Calculated properties

Task: estimate the r2SCAN meta-GGA result for TaAsO₄ (Pc, monoclinic).
Answer: m*_h (4° off [10−1]) 0.75 m_0, m*_h (3° off [101]) 1.9 m_0 and hole mass along the b-axis 8.4 m_0

Q: What does r2SCAN meta-GGA give for LuInO₃ (P6₃cm, hexagonal)?
A: The in-plane (ab) hole effective mass is 4.5 m_0 and the m*_h,∥c is 1.6 m_0.

Q: What does r2SCAN meta-GGA give for WSiO₅ (C2/c, monoclinic)?
A: The hole effective mass at 4° from the normal to the bc plane is 2.1 m_0, the m* of holes at 4° from the c-axis is 3.5 m_0 and the hole mass along the b-axis is 4.1 m_0.

Task: estimate the r2SCAN+rVV10 result for RbPb2LaBr8 (P2/m).
Answer: m* of holes at 3° from the c-axis 1.2 m_0, hole effective mass at 3° from the normal to the bc plane 2.5 m_0 and hole mass along the b-axis 6.5 m_0

Q: What does r2SCAN meta-GGA give for Bi2(SO4)3 (P21/c)?
A: The hole mass along the b-axis is 3.2 m_0, the hole effective mass at 14° from the normal to the bc plane is 4.5 m_0 and the m* of holes at 14° from the c-axis is 14 m_0.

Q: What does r2SCAN+rVV10 give for KLiCeSe₃ (P2₁/m, monoclinic)?
A: The hole effective mass at 14° from the normal to the bc plane is 3.6 m_0, the hole mass along the b-axis is 4.0 m_0 and the m* of holes at 14° from the c-axis is 4.9 m_0.

Q: What does r2SCAN+U give for RbFeF4 (P4/mmm)?
A: The in-plane (ab) hole effective mass is 3.7 m_0 and the m*_h,∥c is 5.3 m_0.

Q: What does r2SCAN meta-GGA give for ScSnF₇ (P2₁, monoclinic)?
A: The hole mass along the b-axis is 5.3 m_0 and the valence-band hole effective mass at an angle of 21° to a is 43 m_0.

Task: estimate the r2SCAN+rVV10 result for C₁₆H₂₄Cl₂N₂O₄ (P-1, triclinic).
Answer: valence-band hole effective mass at an angle of 2° to a 21 m_0

Task: estimate the r2SCAN meta-GGA result for RbAlF₄ (I4/mcm, tetragonal).
Answer: in-plane (ab) hole effective mass 30 m_0

Task: estimate the r2SCAN+U+rVV10 result for FeAl₂I₈ (C2/m, monoclinic).
Answer: hole mass along the b-axis 1.8 m_0, m* of holes at 28° from the c-axis 3.8 m_0 and m*_h (5° off [10−1]) 6.7 m_0

Q: What does r2SCAN meta-GGA give for Cs₂PtF₆ (P-3m1, trigonal)?
A: The in-plane (ab) hole effective mass is 36 m_0 and the m*_h,∥c is 10 m_0.

Q: What does r2SCAN+rVV10 give for YAlSe₃ (Cmc2₁, orthorhombic)?
A: The hole mass along the b-axis is 0.94 m_0, the a-axis hole effective mass is 1.1 m_0 and the m*_h,∥c is 2.2 m_0.

Q: What does r2SCAN+rVV10 give for NaZnInCl6 (P-31c)?
A: The in-plane (ab) hole effective mass is 4.4 m_0 and the m*_h,∥c is 6.8 m_0.

Q: What does r2SCAN meta-GGA give for Ca2CeHfAs4 (P2/m)?
A: The hole mass along the b-axis is 0.53 m_0, the valence-band hole effective mass at an angle of 5° to a is 0.64 m_0 and the hole effective mass at 5° from the c* axis is 1.1 m_0.

Q: What does r2SCAN meta-GGA give for trigonal Cr₂S₃?
A: The in-plane (ab) hole effective mass is 1.9 m_0 and the m*_h,∥c is 1.2 m_0.